Calculated properties

BaLaFe2O6 (Fm-3m) was studied in r²SCAN (remark: doubtful), where its volume equals 12 Å³/atom.
Neutral V_{H} in diaspore-type HO2Sc (32-atom cell) was studied in LDA, where its net spin moment of the cell equals 1 μB and its largest spin moment on one atom equals 0.552 μB.